Simulation summary

With r²SCAN, we obtain for titanium containing dissolved zirconium at 550 kelvin a grain-boundary segregation free energy ΔG_seg of -0.159 eV, a lowest site segregation energy ΔE_seg of -0.223 eV and a misfit volume ΔV of 6.159 Å3. With r2SCAN+rVV10, we obtain for Ru(0001)/HfO2(001) (baddeleyite type) (remark: this method failed a lab check: a work of adhesion's change between two substrates) an interfacial work of separation of 1.64 J m⁻², a work of adhesion (limited to the metal's work of cohesion) of 1.64 J m⁻² and a contact angle of 120 deg. With r2SCAN+rVV10, we obtain for Bi2Ir2O7(111) on top of La2O2Se(0001) (remark: this method failed a lab check: work of separation) an interfacial work of separation of 1.15 J m⁻². With r2SCAN+rVV10, we obtain for La(001)/TiSi-terminated Mn5Si3-structured Ti5Si3(0001) an interfacial work of separation of 2.61 J m⁻², a work of adhesion (limited to the metal's work of cohesion) of 1.68 J m⁻², a contact angle of 0 deg and an interface spacing of 2.13 Å. Calculations on Cm AlGa3N4(010) [wurtzite (11-20)] on Pnma TaVO5(100) with r2SCAN+rVV10 with HSE06 band edges yield a valence-band offset (AlGa3N4 minus TaVO5) of 1.92 eV and a conduction-band offset (AlGa3N4 minus TaVO5) of 2.16 eV. With r2SCAN+rVV10, we obtain for epitaxial SrZrO3 on top of Ge(001), with 0 added O atoms (remark: an idealized interface; not checked against measurements) a frozen-ion inverse interfacial capacitance of 9.0 m²/F and a clamped-ion EOT penalty of 3.1 Å. With r²SCAN, we obtain for AlGaN2(0001) covered by PdGa5 an interfacial energy per unit area (γ_int) of 1.06 J m⁻². Calculations on NdZn(100) on top of NbSb2(20-1) with r2SCAN+rVV10 yield an interfacial work of separation of 2.50 J m⁻², a minimum distance across the interface d_min of 3.09 Å and an interfacial contact potential of -1.77 eV. Calculations on Pnma SrRuO3(010) on I-4 Hg2GeSe4(001) with r2SCAN+rVV10 yield a minimum distance across the interface d_min of 2.24 Å and a dipole potential step across the interface of 0.39 eV. Calculations on the Ga0.75Al0.25N/Ga0.5625Al0.4375N heterojunction, pseudomorphic on GaN(0001) with HSE06 with spin–orbit coupling (remark: this method failed a lab check: barrier for holes) yield a valence-band offset (Ga0.75Al0.25N minus Ga0.5625Al0.4375N) of 0.084 eV. With r²SCAN, we obtain for BP(110) covered by GdSi an interfacial energy per unit area (γ_int) of 0.88 J m⁻². Calculations on MoB2(10-14) on top of AgBr(100) with r2SCAN+rVV10 (remark: this method failed a lab check: work of separation) yield an interfacial work of separation of 1.22 J m⁻². With r2SCAN+rVV10, we obtain for Fe(110) on top of ZrOS(110) a minimum distance across the interface d_min of 2.22 Å and a dipole potential step across the interface of 0.66 eV. Calculations on 4H-SiC(0001) covered by ErAs with r²SCAN yield an interfacial energy per unit area (γ_int) of 2.07 J m⁻². With r2SCAN+rVV10, we obtain for PtSe2 monolayer in contact with Bi(01-12) a work of adhesion W_adh for rigid separation of 0.409 J m⁻², a contact work function of 4.165 eV and a VL shift on addition of the two-dimensional layer of 0.575 eV. Calculations on Bi(0001) on SrSnO3(001) (orthorhombic perovskite structure) with r2SCAN+rVV10 yield an interface spacing of 2.18 Å. With r2SCAN+rVV10, we obtain for Nb2Se3(10-1) on top of Cu3NbSe4(110) a minimum distance across the interface d_min of 2.35 Å and a dipole potential step across the interface of 0.04 eV. With dielectric-dependent PBE0, we obtain for Sc0.7Mg0.3O1.35 deposited on 4H-SiC (remark: a learned potential made the glass) a computed Eg,ins of 5.845 eV. With r²SCAN, we obtain for an Al3Os electrode on HfO2 (remark: a learned potential made the glass; this method failed a lab check: effective work function on HfO₂) an effective work function of 3.541 eV. Calculations on AlN(000-1) covered by TiCu2Al with r²SCAN yield an interfacial energy per unit area (γ_int) of 2.31 J m⁻². With r2SCAN with HSE06's opening, we obtain for amorphous SiO2/largely crystalline HfO2 with a mixed oxide layer of 50% Al and 50% Ce at 10.9×10¹⁴ cations/cm² (remark: a learned potential made the glass; this method failed its lab check) a computed slab band gap of 2.591 eV. Calculations on LiI(100) on top of ZrSe3(001) with r2SCAN+rVV10 yield an interfacial work of separation of 0.22 J m⁻², a minimum distance across the interface d_min of 3.73 Å and a dipole potential step across the interface of -0.05 eV. With r2SCAN+rVV10, we obtain for Ru(0001) on B-ended W2B(001) (CuAl2 structure) an interface spacing of 1.59 Å. With r2SCAN+rVV10, we obtain for FeSn(0001) on top of Ca5P3O12F(0001) a minimum distance across the interface d_min of 2.42 Å and a dipole potential step across the interface of 1.43 eV.